First-principles data

formula, symmetry, system, method, result
CaLaAuCd, "F4̄3m, no. 216", using the CaLaAuZn cell parameters, DFT (PBEsol), c44 31.74 GPa; Hill-averaged Poisson ratio 0.353; longitudinal wave speed c_L in a polycrystal 3.580 km s⁻¹; v_t (polycrystal) 1.706 km s⁻¹; Debye temperature from elastic wave velocities 197.1 K
IrAgZnGa, "F4̄3m, no. 216", -, r2SCAN meta-GGA, c44 76.04 GPa; Hill-averaged Poisson ratio 0.405